compound & symmetry & case & functional & calculated band gap [eV] \\
\hline
SnTiZr & I4/mmm & (001) facet, 7.8 Å thin film & PBEsol+SOC & 0.00 \\
Mo4Nb & I4/m & (101) facet, 8.6 Å thin film & HISS & 0.00 \\